DFT results

Calculations on rupture of the silicon–carbon bond of the low-k organosilicate model compound Si(OH)3-CH3 by HF in an aqueous medium (A-type (associative) path, +1 explicit H2O, 1 M etchant) with LC-ωPBE-D3(BJ)/SMD//B3LYP-D4 (remark: this method missed its lab check; the change with temperature is unreliable) yield a log10 of the Eyring rate per bond in s⁻¹ (80 °C, 1 mol/L of etchant) of -13.2.